Simulation summary

[MoOF6]²⁻ dissolved in water, pentagonal bipyramid, spin multiplicity 1
functional: ωB97M-V/SMD//B3LYP-D4 with no outer waters
WBI_min(Mo–F): 0.42
largest Wiberg index of any bond between molybdenum and fluorine: 0.55
Mo–oxo Wiberg bond index: 1.87